[DFT (PBEsol)] Rh2TiIn (C2/m, no. 12): volume = 15.3 Å³/atom
[r2SCAN meta-GGA] BaNi3As2 (C2/m, no. 12): volume = 18.0 Å³/atom
[r2SCAN meta-GGA] Sr4Ta2S9 (P2/c): volume = 25.0 Å³/atom
[r2SCAN meta-GGA] Ti3Ag4C2 (P-3m1, no. 164): volume = 14.5 Å³/atom